First-principles data

1. Ti2CN4 (P-3m1, no. 164): PBEsol C13 134.7 GPa, C33 382.9 GPa, C44 12.76 GPa, ν (Hill average) 0.428, vL (polycrystal) 7.674 km s⁻¹, vt (polycrystal) 2.715 km s⁻¹
2. Y7ScO4 (C2): PBEsol DOS within ~0.4 eV of EF 0.692 states/eV per atom, isotropic shear modulus μ (Hill approximation) 54.78 GPa, isotropic Young's modulus in the Voigt–Reuss–Hill (VRH) scheme 137.5 GPa, highest phonon frequency at q = 0 for the cell used in the calculation 419.7 cm^-1, mixing enthalpy with respect to I41/amd Sc2O and I41/amd Y2O 13.95 meV atom⁻¹, ν (Hill average) 0.255
3. Sc3In2GaN6 (P-3m1, no. 164): PBEsol enthalpy of formation -1.0 eV per atom
4. Zn2Hg4STe5 (P3m1): PBEsol isotropic shear modulus μ (Hill approximation) 16.31 GPa, isotropic Young's modulus in the Voigt–Reuss–Hill (VRH) scheme 43.75 GPa, C11 70.29 GPa, C12 33.44 GPa, C13 30.78 GPa, C33 83.28 GPa
5. ordered Hg0.8Zn0.2S0.6Se0.4 (R3m, no. 160): r²SCAN+SOC enthalpy of formation -0.4 eV per atom
6. Li2BaCaP2 (P-3m1): r²SCAN orientationally averaged effective hole mass (harmonic average) 0.277 m_0
7. FeTaF6 (Fm-3m): r²SCAN mass per unit volume 4.500 g/cm^3, ⟨dNN⟩ 1.973 angstrom, unit-cell parameter a 8.030 angstrom, mean distance d_avg of the 6 nearest atoms from the Ta site 1.962 angstrom
8. ordered Hg0.25Mg0.75Te (Amm2, no. 38): CHGNet 0.3.0 (machine-learned potential) average volume per atom 35 Å³/atom
9. Nb4AuZnC2 (P-6m2): PET-MAD-S 1.6 (machine-learned potential) average volume per atom 15 Å³/atom
10. Cd2YPO6 (R-3, no. 148): PBEsol vt (polycrystal) 3.510 km s⁻¹, Debye temperature ΘD from the average sound velocity 523.7 K
11. Fr2NaGaF6 (Fm-3m, no. 225), on the lattice of Fr2NaInF6: mTASK theoretical direct band gap 9.412 eV
12. NbAu (P4/mmm, no. 123): PBEsol DOS within ~0.4 eV of EF 0.867 states/eV per atom
13. Te2O2SeS (Pm, no. 6): LDA average volume per atom 18 Å³/atom
14. LuZr4 (I4/m): PET-OMat-S (machine-learned potential) average volume per atom 24 Å³/atom
15. diamond cubic Si (Fd-3m): Tersoff (force field) (remark: without LO-TO splitting) highest Γ-point phonon frequency 536 cm^-1; vs observed: highest zone-centre phonon 521 cm⁻¹ (diamond, Raman scattering)
16. Zr2AlN3 (Immm, no. 71): HSE06 average volume per atom 11 Å³/atom